Compound; System; Functional; Remark; Result
BH₂OC(CH₃)(CHC(CH₃)(O))* → acac* + BH₂* on Rh(111); acac: acetylacetonate; harmonic transition-state theory on optB88-vdW//rev-vdW-DF2; "the same calculation in rev-vdW-DF2 missed its lab check on barriers; a lower, chelated state may have been missed"; "log10 k_fwd (s⁻¹) at 200 °C 7.4; log10 k_fwd (s⁻¹) at 300 °C 8.3; log10 k_fwd (s⁻¹) at 400 °C 9.0"
N₂H₄* → NH₂NH* + H* on Ir(111) already carrying 2.9 × 10¹⁴ CH₂CHCH₂/cm²; supercell area of 1.03 nm²; harmonic transition-state theory on optB88-vdW//rev-vdW-DF2; the same calculation in rev-vdW-DF2 missed its lab check on clean surfaces' barriers; "log10 k_fwd (s⁻¹) at 200 °C 6.1; log10 k_fwd (s⁻¹) at 300 °C 7.1; log10 k_fwd (s⁻¹) at 400 °C 7.9"
reaction Ru(CH2CHCHCH2)(PhEt)* → Ru(CH2CHCHCH)(PhEt)* + H* on Ru(0001) precovered with 7.5 CO per nm²; 1.59 nm² cell, PhEt: ethylbenzene; harmonic transition-state theory on optB88-vdW//rev-vdW-DF2; "the same calculation in rev-vdW-DF2 missed its lab check on clean surfaces' barriers; an adsorbate's ring lies on the surface, and has nearly left its metal; an adsorbed state may be short-lived; may be too fast, as any rise to the separated fragments isn't counted"; "log10 k_fwd (s⁻¹) at 200 °C 9.8; log10 k_fwd (s⁻¹) at 300 °C 10.5; log10 k_fwd (s⁻¹) at 400 °C 11.0"
reaction MoI₄* + SiI₃* → MoI₃* + SiI₄* on hexagonal MoSi₂(101̄1) with Si termination; -; harmonic transition-state theory on optB88-vdW//rev-vdW-DF2; "the same calculation in rev-vdW-DF2 missed its lab check on barriers; the surface itself rearranges; an adsorbate has partly split"; "base-10 logarithm of the per-site forward rate constant in s⁻¹ at 200 °C and unit coverages -3.9; base-10 logarithm of the per-site forward rate constant in s⁻¹ at 300 °C and unit coverages -1.0; base-10 logarithm of the per-site forward rate constant in s⁻¹ at 400 °C and unit coverages 1.1"